{"compound": "TaSe₂ (tantalum diselenide)", "system": "two-dimensional structure", "method": "GGA-PBE", "remark": "doubtful", "density of electronic states g(E) within roughly 0.4 eV on either side of the Fermi level [states/eV per atom]": 0.647}
{"compound": "LiPt₇", "space_group": "Fm-3m", "system": "Ni on the Pt site (NiPt) (next to 2 Li and 10 Pt), 1 in 28", "method": "GGA-PBEsol", "energy of substitution [eV]": 0.2}
{"compound": "BaFe2P2", "space_group": "I4/mmm", "method": "GGA-PBEsol", "enthalpy of formation [eV atom⁻¹]": -0.9}
{"compound": "CdO₄Zn₃", "space_group": "P3m1", "system": "neutral missing Cd atom (VCd), 32-atom cell", "method": "GGA-PBE", "average displacement of first-nearest-neighbor atoms away from the defect site [angstrom]": 0.074, "maximum atomic displacement in the host lattice [angstrom]": 0.221}
{"compound": "Al5AsSb4", "space_group": "R3m", "system": "(11-20) surface, 4.3 Å film", "method": "GGA-PBEsol", "mean NN distance [angstrom]": 2.560, "geometric slab thickness excluding atomic radii [angstrom]": 2.847, "shortest interatomic distance [angstrom]": 2.406}
{"compound": "(010) AsGaInP surface", "space_group": "Pmc2₁", "system": "7.2 Å film", "method": "PW91", "electron affinity [eV]": 3.9}
{"compound": "Co₃Fe₆Ni₂Pd", "space_group": "Cmmm", "system": "Ru on the Fe site (RuFe) (next to 4 Co, 4 Fe and 4 Ni), 16.7% Ru", "method": "GGA-PBEsol", "a-axis length [angstrom]": 5.073, "b [angstrom]": 15.23, "c-axis length [angstrom]": 3.512, "average nearest-neighbor distance at the 12-coordinate dopant site [angstrom]": 2.509, "ΔV/V (per-atom volumes) [%]": 0.728}
{"compound": "ClPZn₂", "space_group": "P3m1", "method": "HSE", "computed bandgap energy [eV]": 0.5}
{"compound": "(100) rutile hafnium oxide surface", "space_group": "P4₂/mnm", "system": "12.1 Å film", "method": "HSE06@PBE", "computed min. direct gap [eV]": 5.825, "measured": "bulk HfO2 (phase not stated): smallest direct gap = 5.9 eV"}
{"compound": "Janus PtSSe", "space_group": "P3m1", "system": "two-dimensional structure, 1 layer", "method": "LDA", "computed bandgap energy [eV]": 1.5}
{"compound": "C₈NbW₇", "space_group": "Fm-3m", "method": "LAK", "remark": "doubtful: it includes the strain energy of another functional's geometry", "energy of mixing ΔE_mix (reference states: NbC and WC, both in space group Fm-3m) [meV/atom]": -6.004}
{"compound": "AuAlO2", "space_group": "R-3m", "system": "(11-20) surface, 5.8 Å film", "method": "GGA-PBEsol", "computed bandgap energy [eV]": 0.8}